Simulation summary

According to r2SCAN+rVV10, the (001) facet of KAgS in P4/nmm, No. 129 has a semilocal IP of 2.26 eV and a semilocal electron affinity χ = E_vac − E_C of 1.14 eV.

According to r2SCAN meta-GGA, the (10-11) facet of Zr15WO9N16 in R3, No. 146 has an E_surf of 1.6 J/m².

According to r2SCAN meta-GGA, an interstitial hydrogen atom (H_i) in CaHgSn in P6_3mc, No. 186 (remark: in a cell of 12 atoms) has an E_bind (single H interstitial) of -0.87 eV and a V(host + one H atom) − V(host) of 4.5 Å^3.

According to r2SCAN meta-GGA, Y5Rh2Pd13 in P4/mmm, No. 123 has a mean atomic volume of 17 A^3/atom.

At the DD-RSH-CAM with spin-orbit coupling level, Sr2BeAs2 in Pmmn shows a calculated E_g^dir − E_g (DD-RSH-CAM) of 0.38 eV.

At the r2SCAN meta-GGA level, ordered In0.5Ga0.5N in P-4, No. 81 shows a G-modulus of 77 GPa and a Young's modulus (Y) of 200 GPa.

According to DFT (PBEsol), Th2O2S in P-3m1, No. 164 has a bulk modulus of 158 GPa.

According to HSE06 hybrid DFT, La3MgGa3Ge2O14 in P321, No. 150 has a calculated energy gap of 5.0 eV.

According to r2SCAN meta-GGA, Ti2CuAuSi2 in Pmn2_1, No. 31 has a net magnetic moment μ of 0.0 μB/atom.

At the r2SCAN meta-GGA level, the (10-1) facet of Cs3TiS3 in P-1, No. 2 shows a VBM depth below vacuum of 1.2 eV.

According to r2SCAN+rVV10, the (100) surface of Ba5BeB2N6 in I4/mmm has an E_surf of 0.8 J/m².

According to DFT (PBEsol), 3R-AgNiO2 in R-3m has a bulk modulus of 171 GPa.

At the r2SCAN meta-GGA level, HgZnGa3As3Se2 in Cm, No. 8 shows an electronic dielectric permittivity ε_el (r2SCAN meta-GGA) of 10.31.

According to r2SCAN+rVV10, the (001) surface of Cs12Ag5BiCuV5Te20Se4 in F222 has an E_surf of 0.2 J/m².

At the r2SCAN meta-GGA level, Ru3Ge in P63/mmc shows an E_form of 0.1 eV per atom.

At the HSE06 hybrid DFT level, Cs3Cu2AlSn2S8 in P422, No. 89 shows a calculated energy gap of 2.7 eV.

According to r2SCAN meta-GGA, ZrTaC2 in R-3m, No. 166 has a bulk modulus of 284 GPa.

According to r2SCAN meta-GGA, Li2TaGa in F-43m has a density of 7.28 g/cm^3, an energy above the lowest-energy combination of other phases of 483 meV atom⁻¹, an E_coh of 3.25 eV per atom and a density of states at the Fermi energy of 0.35 per eV per atom.

At the r2SCAN meta-GGA level, the (103) facet of TiTaFe4Al2 in P4/mmm, No. 123 shows an E_surf of 2.5 J/m².

According to DFT (PBEsol), GeNb2O6 in C2/c, No. 15 has a density of 5.14 g/cm^3 and an energy above the lowest-energy combination of other phases of 12 meV atom⁻¹.

At the r2SCAN meta-GGA level, ThZnAsN in P63mc shows an E_form of -1.3 eV per atom.

At the r2SCAN meta-GGA level, Zr30Ag5In12Ga in I422, No. 97 shows a net magnetic moment μ of 0.4 μB/atom.

According to r2SCAN meta-GGA, the (001) facet of Pt2AuAl in P4/nmm, No. 129 has a work function φ of 5.2 eV.

At the r2SCAN meta-GGA level, Mg2Cu3Be in P4_332, No. 212 (slab: large) shows a r²SCAN ΔE_ads(Cl) of -2.04 eV, an OH adsorption energy (r2SCAN) of -1.61 eV and a ΔE(Cl*) − ΔE(OH*) computed with r2SCAN of -0.44 eV.